{"formula": "cubic IrMnTiGe", "sg": "#216", "xc": "vdW-DF3-opt1", "volume [Å³/atom]": 13.2}
{"formula": "Sr2In6Ga", "sg": "P-3m1", "case": "on the lattice of Sr2In6Sn", "xc": "PBEsol", "remark": "doubtful", "DOS within ~0.2 eV of EF [states/eV per atom]": 0.425}